Calculated properties

gold indium telluride AuInTe₂ (space group I4̄2m, #121), negative charge carriers (e⁻)
functional: r2SCAN with spin–orbit coupling
S at carrier concentration 1e+18 cm⁻³ and T = 300 K: -343 μV K⁻¹
S at carrier concentration 1e+19 cm⁻³ and T = 300 K: -161 μV K⁻¹
S at carrier concentration 1e+20 cm⁻³ and T = 300 K: -79 μV K⁻¹
S at carrier concentration 1e+21 cm⁻³ and T = 300 K: -28 μV K⁻¹

BeLi₂S₄Si (space group I4̄, #82), at 600 kelvin
functional: r²SCAN
size of cubic forces relative to harmonic forces in per cent for classical thermal motion: 25
percent of heat-carrying phonon scattering due to four-phonon processes: 15
off-diagonal contribution to lattice thermal conductivity in percent: 4

Ru2ZrSi (space group Fm-3m)
functional: r²SCAN
one-dimensional r.m.s. amplitude of vibration of ruthenium atoms at 0 K: 0.031 angstrom
one-dimensional r.m.s. amplitude of vibration of zirconium atoms at 0 K: 0.031 angstrom
one-dimensional r.m.s. amplitude of vibration of silicon atoms at 0 K: 0.050 angstrom

cadmium beryllium selenide CdBeSe₂ (space group Pna2₁, #33), at 300 kelvin
functional: r²SCAN
a-axis lattice thermal conductivity of a single 100 nm grain: 2.2 W/(m K)
lattice thermal conductivity along the b axis within a single 100 nm grain: 2.9 W/(m K)
single-grain lattice thermal conductivity κ_l (c axis, 100 nm grain): 2.6 W/(m K)